{"formula": "Si₀.₅Ge₀.₅(100)(2×1) surface with one chlorine atom bonded to each end of every dimer", "case": "C atom (bonded to H and 2 C; one of 5 alike) of intact adsorbed aniline, 0.82 nm⁻² coverage", "xc": "PBEsol ΔSCF on r2SCAN+rVV10 geometries", "remark": "one random arrangement of the alloy", "C 1s BE (vs. E_vac of the adsorbate-free surface, one-point calibration to experiment) [eV]": 290.31}
{"formula": "bare Rh(111) slab", "case": "C atom (bonded to 3 H and Pt, and to Rh of the surface) of intact adsorbed Pt(MeCp)Me3, 1.01 nm⁻² coverage", "xc": "PBEsol ΔSCF on r2SCAN+rVV10 geometries", "remark": "its lab check passed, but had no case like this; partly dissociated, with a bond stretched by over 18%", "C 1s core-level binding energy relative to EF (calibrated against one experimental peak) [eV]": 283.46}
{"formula": "pristine InAs(110)", "case": "C atom (in C2H6In; bonded to 3 H and In; one of 2 alike) of the adsorbed product of the step InMe3 → InMe2* + Me*, 0.64 nm⁻² coverage", "xc": "PBEsol ΔSCF on r2SCAN+rVV10 geometries", "remark": "its lab check passed, but had no case like this; the product may have lower forms", "C 1s BE (vs. E_vac of the adsorbate-free surface, one-point calibration to experiment) [eV]": 288.54}
{"formula": "hydroxylated (0001) surface of α-Al₂O₃ with a bridging OH density of 15.3 nm⁻²", "case": "C atom (in a molecule with no bond to the surface; bonded to 2 C and Si) of intact adsorbed SiPh(OMe)3, 0.73 nm⁻² coverage", "xc": "PBEsol ΔSCF on r2SCAN+rVV10 geometries", "remark": "its lab check passed, but had no case like this", "C 1s BE (vs. E_vac of the adsorbate-free surface, one-point calibration to experiment) [eV]": 289.43}